Crystal, Space group, System, Functional, Remark, Result
gas-phase dissociative electron attachment e⁻ + PH2(OEt) → PH(OEt)⁻ + H, -, -, ωB97M-V//ωB97X-D3(BJ), not checked against measurements, thermochemical onset at 0 K 2.48 eV
clean (001) face of TiSi₂ in the C54 structure, -, "Cl atom (bonded to Si; one of 2 alike) of intact adsorbed SiCl4, adsorption density 0.64 nm⁻²", r²SCAN on r²SCAN+rVV10 geometries, "the thin slab distorts; the surface is metastable, as it has a lower form; at best metastable, as a reacted form is lower", Cl Bader charge (ground state) -0.72 e; range of initial-state Cl 2p3/2 core-level shifts among like atoms (max − min) 0.08 eV
complexation equilibrium [Zn(H₂O)₆]²⁺ + NO₃⁻ ⇌ [Zn(NO₃)(H₂O)₅]⁺ + H₂O in water, -, "ligand, in any protonation state: nitrate", ωB97M-V/SMD//B3LYP-D4 with 12 explicit outer waters plus a DLPNO-CCSD(T) correction found without them, the same calculation in ωB97M-V/SMD missed its lab check; the method's mean absolute error on like measurements is 2.3 log units, log K for binding at 25 °C 1.0
second intermediate in the aqueous oxidation of the Si-Si bond of SiH2(OH)-SiH2OH (a cluster model of silicon) by H2O2, -, "3 further explicit waters, etchant at 1 mol/L, multistep oxidation; at this point: adduct", B3LYP-D4/C-PCM, -, Si–Si(leaving group) distance 2.355 Å
4H-SiC, P63mc, "Cu on Si's site, on the 2b site with 4 C neighbours at a mean 1.89 Å", DD-RSH-CAM, less sure for a partly filled d or f shell; this method missed its lab check, trap level Et − Ev (+/0) 0.22 eV; trap depth Ec − Et (+/0) 3.11 eV; trap level Et − Ev (0/-) 1.20 eV; trap depth Ec − Et (0/-) 2.14 eV; trap level Et − Ev (-/2-) 1.69 eV; trap depth Ec − Et (-/2-) 1.65 eV
OH-terminated a-InGaZnO₄ (rearranged) after substitution of F for 6.9 OH per nm², -, "removal of one surface atom as InF3(g), lateral cell area of 1.16 nm²", r²SCAN+rVV10, not checked against measurements; an upper bound; one patch of a glass that a learned potential made, "minimum removal energy over the sites sampled, any ligands coming from the surface 5.17 eV"
wurtzite Al0.67Sc0.33N with La on 8.33% of the cation sites, -, "stress-free, one quasi-random Al28Sc16La4N48 cell", r2SCAN, not checked against measurements, a 3.334 Å; lattice constant c 5.114 Å
isolated neutral Ne–Cs atom pair, -, "lowest-energy state found, with respect to the isolated atoms", scalar-relativistic ωB97M-V, not checked against measurements, interatomic potential at 0.6 Å 622.5 eV; interatomic potential at 0.7 Å 388.7 eV; interatomic potential at 0.8 Å 242.0 eV; interatomic potential at 0.9 Å 150.3 eV; interatomic potential at 1 Å 95.36 eV; interatomic potential at 1.1 Å 62.53 eV
the gas-phase reaction CH3CH(CH3)CHC(CH3)CH3 → Hdmpd + H2, -, "Hdmpd: 2,4-dimethyl-1,3-pentadiene", r²SCAN-D4//PBE0-D3(BJ), the same calculation in ωB97M-V missed its lab check on main-group barriers, "activation enthalpy ΔH‡ at 298 K, one step 238.0 kJ/mol"
B-ditantalum pentoxide, -, Pt at the Ta position, G0W0 from r²SCAN + r²SCAN relaxation energies, "spin-orbit coupling matters here, and is left out; less sure for a partly filled d or f shell; the host's gap is unsure; not converged with the cell's size; not checked against measurements", trap level Et − Ev (0/-) 1.25 eV
a (100) superlattice of rutile TiO2 and SnO2, -, "3 and 3 cation planes in turn, stress-free", r²SCAN+rVV10, not checked against measurements, ΔE relative to 0.5 TiO₂ (rutile) + 0.5 SnO₂ (rutile) 67.8 meV per formula unit
α-quartz silicon(IV) oxide, -, "Tc at the Si position, most stable configuration of each charge state", HSE06, the spin is unsure; not checked against measurements, "trap level Et − Ev (0/-) 4.84 eV; pressure dependence of the (0/-1) level above EV, d(ET − EV)/dP 125 meV/GPa; d[EC − ε(0/-1)]/dP -20 meV/GPa"
bixbyite In2O3, Ia-3, "vacancy of In next to interstitial H, charge -2, C1 symmetry, local vibrational mode: the 2nd highest of 3, a bend or wag of H across its bond to O", r2SCAN, -, "Δω_harm (H→D at the defect) -267.7 1/cm; ν(H)/ν(D) (harmonic, H → D at the defect) 1.374; change in harmonic vibrational frequency on ¹⁸O labelling of one ¹⁶O lying 0.99 Å from the H of the defect -2.2 1/cm"
the gas-phase dissociative electron attachment e⁻ + BH(OMe) → BH⁻ + OCH3, -, -, ωB97M-V//ωB97X-D3(BJ), not checked against measurements, thermochemical onset at 0 K 4.86 eV
pristine GaAs (110) facet, -, "surface Ga atom (bonded to 3 As, and to Cl of the adsorbate; 0.2 Å below the adsorbate-free surface's top heavy atom) beside reacted SiCl4 (split into Cl3Si (on As) and Cl (on Ga)), adsorption density 0.74 nm⁻²", HSE06 ΔSCF on r²SCAN+rVV10 geometries, "its lab check passed, but had no case like this; its calibration, in a metal, may not carry over; other products may be lower", Ga 2p3/2 XPS binding energy referred to the vacuum level of the surface before adsorption and calibrated to a single measured peak 1122.02 eV
vapor-phase AlCl₂(OCH₂CF₃) splitting into neutral AlCl₂ and OCH₂CF₃ fragments, -, -, B2GP-PLYP-D3(BJ)//ωB97X-D3(BJ), not checked against measurements, bond dissociation energy at 0 K 5.05 eV
gas-phase reaction GeCl3(NHiPr) → GeHCl3 + HN=CMe2, -, -, PBE0-D3(BJ), not checked against measurements, ΔH‡_298K for a single step 253.6 kJ/mol; activation entropy ΔS‡ at T = 298 K and p = 1 bar for a single step -8 J/(mol K)
clean Cu(111), -, "ordered monolayer of the carboxylic acid C3H6O2 (R-COOH → RCOO* + ½ H2, R = ethyl), 5.21 molecules/nm², 2 per cell", rev-vdW-DF2, not checked against measurements, "energy of reaction per attached molecule starting from the unfunctionalised substrate and the gas (negative if downhill) -0.70 eV; ΔE_rxn per unit area (vs uncoated surface + gas, negative if exothermic) -3.7 eV/nm²; work function of the bare surface 5.07 eV"
gas-phase dissociative electron attachment e⁻ + CH2(SiMe3)2 → (CH3)3SiCH2Si(CH2)(CH3)2 + H⁻, -, parent molecule: bis(trimethylsilyl)methane, ωB97M-V//ωB97X-D3(BJ), not checked against measurements, thermochemical onset at 0 K 3.54 eV
GaAl₇N₈, Cm, "C at the Ga position, chemically ordered alloy", HSE06, a charge may not be stable; the host's gap may be too narrow; this method missed its lab check, trap level Et − Ev (+/0) 3.87 eV; trap depth Ec − Et (+/0) 1.36 eV; trap level Et − Ev (0/-) 3.92 eV; trap depth Ec − Et (0/-) 1.31 eV
"antipolar orthorhombic (Pbca) HfO2 with Si on 12.5% of the cation sites, with the dopants clustered on neighbouring sites", -, "Hf₂₈Si₄O₆₄ supercell, zero stress", r²SCAN+rVV10, -, average Bader charge of Si 3.30 e; average Bader charge of Hf 2.73 e; average Bader charge of O -1.40 e
Cu2O(100) with 5.6 bridging OH per nm² (a model of copper's native oxide), -, "reaction MoF6 → MoF5* + F*, 1.43 nm² cell", rev-vdW-DF2//r²SCAN+rVV10, not checked against measurements, energy change of reaction from isolated reactants to adsorbed products -0.64 eV
isolated neutral Ca–Au atom pair, -, energetically lowest electronic state obtained, scalar-relativistic r²SCAN, -, energy of the next electron configuration found above the lowest at 1.2 Å separation 0.94 eV; energy of the next electron configuration found above the lowest at 1.3 Å separation 0.65 eV; energy of the next electron configuration found above the lowest at 1.4 Å separation 0.35 eV; energy of the next electron configuration found above the lowest at 1.5 Å separation 0.07 eV; energy of the next electron configuration found above the lowest at 1.6 Å separation 0.19 eV; energy of the next electron configuration found above the lowest at 1.8 Å separation 0.63 eV
pristine Cu(111) compared with an amorphous Si₃N₄ surface carrying 4.3 NH₂ and 4.3 NH groups per nm², -, "initial uptake of tetrakis(dimethylamido)zirconium with no inhibitor, precursor supplied at 10 Pa", transition-state theory on optB88-vdW//r²SCAN+rVV10 (no better than guessing on published processes), "r2SCAN+rVV10 missed its lab check on sticking probabilities; first steps on ideal surfaces, not a film's selectivity; one patch of a glass that a learned potential made; the slab has a lower form; this approach missed its lab check on selectivity; uptake on Cu(111) may be too high", base-10 logarithm of the uptake rate on Cu(111) relative to Si₃N₄ at 150 °C 0.1; base-10 logarithm of the uptake rate on Cu(111) relative to Si₃N₄ at 250 °C 1.4; base-10 logarithm of the uptake rate on Cu(111) relative to Si₃N₄ at 350 °C 2.0